Q: What does PBE0-D3(BJ) give for the gas-phase reaction MoH6 + H2O → MoH5(OH) + H2 (remark: not checked against measurements)?
A: The enthalpy change of the reaction at 298 K is -146.8 kJ/mol and the reaction entropy at a temperature of 298 K and a pressure of 1 bar is -10 J/(mol K).

Task: estimate the PBE0-D3(BJ)//ωB97X-D3(BJ) (ωB97X-V for some structures) result for the reactant complex of the gas-phase oxidative addition Ru(cymene) + HCl → RuH(cymene)Cl (triplet; cymene: p-cymene) (remark: not checked against measurements).
Answer: enthalpy minus the summed enthalpies of the isolated reactants, all at 298 K -50.1 kJ/mol

Task: estimate the HSE06-D3(BJ)//r2SCAN+rVV10 result for the ligand transfer F* + Sn(acac)2 → acac* + SnF(acac), which hands acac to a top Si atom (originally bonded to 3 N and 1 F) on β-Si₃N₄(0001) at a coverage of 6.0 F nm⁻² plus 6.0 NH nm⁻² (A = 1.50 nm² per surface cell) (remark: not checked against measurements; the product has a lower form).
Answer: energy of the separated products relative to the separated reactants 0.68 eV and energy to desorb the gaseous product 1.08 eV

Q: What does PBEsol ΔSCF on r2SCAN+rVV10 geometries give for a Cl atom (in Cl3Si; bonded to Si, and to Al of the surface) of reacted SiCl4 (split into Cl3Si (on Al and O) and Cl (on Al)) on bare, unpassivated (0001) surface of the α polymorph of Al₂O₃ (θ = 0.73 nm⁻²) (remark: not checked against measurements; other products may be lower)?
A: The Cl 2p3/2 core-electron binding energy shift (ΔCEBE) relative to Cl bound to Si in an isolated SiCl₄ molecule is -0.88 eV.